InGaZnO$_4$ (IGZO) (P2/m, monoclinic), Al-O pair (Al$_{\mathrm{Zn}}$–O$_{\mathrm{i}}$), Ga and Zn ordered in rows, charge 0, spin 1/2, about C1 symmetry, nucleus: Ga with 5 O at 1.82 to 2.18 Å, 1.82 Å from the atom with the most spin by DD-PBE0 on HSE06 geometries (remark: this charge is never the stable one) -> ⁶⁹Ga quadrupole coupling constant -38.2 MHz, local spin population from Voronoi analysis -0.006 electrons
bare TiN(100) surface versus an amorphous SiO$_2$ surface with 4.1 OH per nm², initial uptake of tetrakis(dimethylamido)molybdenum after the inhibitor aniline (100 Pa; a full layer wherever it stays), P$_{prec}$ = 10 Pa by transition-state theory on optB88-vdW//r2SCAN+rVV10 (no better than guessing on published processes) (remark: r2SCAN+rVV10 missed its lab check on sticking probabilities; first steps on ideal surfaces, not a film's selectivity; one patch of a glass that a learned potential made; the slab has a lower form; this approach missed its lab check on selectivity; uptake on SiO2 may be too high; uptake on TiN(100) is rough) -> log₁₀ of the uptake-rate ratio of TiN(100) to SiO$_2$ at 150 °C -52.1, log₁₀ of the uptake-rate ratio of TiN(100) to SiO$_2$ at 250 °C -44.2, log₁₀ of the uptake-rate ratio of TiN(100) to SiO$_2$ at 350 °C -38.8
gas-phase dissociation Ir(MeCp)(C2H4)2⁺ → Ir(MeCp)(C2H4)⁺ + C2H4 by ωB97M-V//ωB97X-D3(BJ) (remark: not checked against measurements) -> ΔE$_{diss}$(0 K) 1.90 eV
non-crystalline In–Ga–Zn oxide with [In]:[Ga]:[Zn] = 10:1:1, In atom (neighbours O at 2.00, 2.06, 2.11 and 2.23 Å; nearest metal In at 3.28 Å; 2.29 Å from the defect) at an O vacancy (charge +2; the missing O was bonded to 4 In; nearest metals In at 2.1 Å, In at 2.3 Å, In at 2.7 Å, In at 2.9 Å and In at 3.2 Å) by HSE06 on r2SCAN geometries (remark: such values missed their lab check, which had only other elements; a learned potential made the glass) -> C_Q(¹¹⁵In) -429 MHz, η (EFG) 0.40